First-principles data

| Crystal | Space group | System | Theory | Remark | Result |
|---|---|---|---|---|---|
| ordered TiIrSi0.5Ge0.5 | No. 31 | - | SevenNet-l3i5 (machine-learned potential) | - | E_mix (ref. TiIrSi and TiIrGe, both Pnma) 2.151 meV per atom |
| VAl12 | No. 204 | (001)-oriented surface, thickness t = 7.5 Å | LDA | doubtful | density of electronic states g(E) within roughly 0.2 eV on either side of the Fermi level 0.479 states/eV per atom |
| LuScO2 | No. 166 | (11-20)-oriented surface, thickness t = 3.5 Å | LDA | doubtful: it includes the strain energy of another functional's geometry | surface energy 1.18 J m⁻² |
| BaPd2Al3 | No. 191 | palladium-site copper (Cu(Pd)), site fraction 1/12 | PET-OMat-S (machine-learned potential) | - | substitution energy E_sub 1.10 eV |
| RaCd2As2 | P-3m1 | - | r2SCAN | - | reciprocal of the direction-averaged inverse hole effective mass 0.105 m0 |
| Cd3Zn4O7 | No. 8 | neutral missing oxygen atom (v(O)) (site 4 of 7), vs. pure elements, 28 atoms/cell | PBEsol | - | formation energy E_f 2.83 eV |
| NaLuSe2 | No. 166 | (11-20)-oriented surface, thickness t = 6.0 Å | r2SCAN | - | computed minimum direct band gap 1.862 eV |
| Cu4Sn3Bi | Pmm2 | Pb substituting for Bi, 1 in 4 | PBEsol | - | substitution energy E_sub 0.07 eV |
| Pt3Au | No. 123 | gold-site indium (In(Au)), 25% In doping | WC | doubtful | density of electronic states g(E) within roughly 0.4 eV on either side of the Fermi level 1.119 states/eV per atom |
| HfTiMoCu | No. 99 | neutral missing molybdenum atom (v(Mo)), vs. pure elements, 32 atoms/cell | r²SCAN+SOC | doubtful: it includes the strain energy of another functional's geometry | formation energy E_f 2.10 eV |
| Cs2PtF4Cl2 | No. 139 | (100)-oriented surface, thickness t = 7.0 Å | HSE12 | - | computed band gap 4.39 eV |
| Rb2Pt3S4 | Fmmm | neutral S interstitial, 36-atom cell, from the pure elements | PBEsol | - | formation energy E_f 0.42 eV |
| MoCo5 | No. 189 | - | r²SCAN+rVV10 | doubtful | volume 11.2 A^3/atom |
| La2Pt3As | No. 69 | arsenic-site phosphorus (P(As)), site fraction 1/6 | SevenNet-0 (machine-learned potential) | - | substitution energy E_sub -0.36 eV |
| SrRu2O6 | No. 162 | - | HISS | - | computed ε(lowest unoccupied) − ε(highest occupied) 0.000 eV |
| ordered Ta0.4375Nb0.5625 | No. 221 | neutral missing niobium atom (v(Nb)) (next to 1 Nb and 7 Ta), 32-site supercell, μ_Nb at the Nb-rich limit | r²SCAN+SOC | doubtful: it includes the strain energy of another functional's geometry | formation energy E_f 3.15 eV |
| MgSiO3 post-perovskite | Cmcm | (110) surface, 7.7 Å film | HISS | - | E_vac − E_CBM 2.29 eV |
| ScAu8Ga2 | No. 2 | (100)-oriented surface, thickness t = 9.9 Å | HSE06 | - | density of electronic states g(E) within roughly 0.2 eV on either side of the Fermi level 0.266 states/eV per atom |
| Nb10Mo | No. 12 | (001)-oriented surface, thickness t = 6.2 Å | SG4 | doubtful: it includes the strain energy of another functional's geometry | surface energy 2.78 J m⁻² |
| NiV2O6 | No. 38 | oxygen-site nitrogen (N(O)) (2-fold site), 16.7% N doping | HLE17 | doubtful | M_tot per cell 1 μ_B; largest on-site spin moment 1.450 μ_B |
| Mg3Au2In | No. 26 | - | r2SCAN | - | lattice constant a 4.409 Å; lattice constant b 8.557 Å; c-axis lattice parameter 6.234 Å |
| AgCu6 | R-3 | (11-20) surface, 10.2 Å film | r2SCAN | - | density of electronic states g(E) within roughly 0.2 eV on either side of the Fermi level 0.322 states/eV per atom |
| HfPd4Zn5 | No. 123 | - | MACE-MPA-0 (machine-learned potential) | - | formation enthalpy -0.49 eV/atom |
| BaInO3 | No. 221 | indium-site cadmium (Cd(In)), site fraction 1/7 | r2SCAN | - | lattice constant a 4.214 Å; average bond length at the dopant site (6 nearest neighbors) 2.093 Å; change in cell volume per atom -0.308 % |
| HgInPSe | No. 160 | - | r2SCAN | doubtful: the gap is so narrow that the bands may be inverted | reciprocal of the direction-averaged inverse hole effective mass 0.082 m0 |
| Hf2TaSSe5 | - | neutral sulfur-on-selenium antisite (S(Se)) (site 2 of 5) in a sheet, supercell of 27 atoms | optB88-vdW | doubtful | density of electronic states g(E) within roughly 0.4 eV on either side of the Fermi level 0.391 states/eV per atom |
| NiB4 | R-3m | - | PBEsol+DMFT | - | maximum long-time d-shell magnetic moment in the paramagnetic phase 0.035 μ_B; maximum equal-time d-shell moment 1.051 μ_B |
| CaAsP2 | No. 2 | neutral missing arsenic atom (v(As)), vs. pure elements, 32 atoms/cell | r2SCAN | - | formation energy E_f 1.22 eV |
| WMn2 | No. 227 | manganese-site chromium (Cr(Mn)), site fraction 1/16 | HSE06 | doubtful: the cell isn't fully relaxed | substitution energy E_sub -0.91 eV |
| ZrMoS2Te2 | Cm | - | rVV10 | - | formation enthalpy -0.76 eV/atom |
| SrMg6La5 | Immm | (100) surface, 8.3 Å film | r²SCAN+SOC | - | density of electronic states g(E) within roughly 0.2 eV on either side of the Fermi level 1.054 states/eV per atom |
| Cd2ZnS2Se | No. 146 | - | r²SCAN+rVV10+SOC | - | computed largest energy gap near the Fermi level 1.275 eV; computed ε(lowest unoccupied) − ε(highest occupied) 1.275 eV |